bare (111)-oriented copper surface, ordered monolayer of the phosphonic acid C4H11O3P (R-PO(OH)2 → RPO3H* + ½ H2, R = butyl), 5.21 molecules per nm², 2 per cell by BEEF-vdW on rev-vdW-DF2 geometries (remark: this kind of calculation missed its lab check; such changes were mostly too negative) → work-function modification Δϕ due to the coating -0.93 eV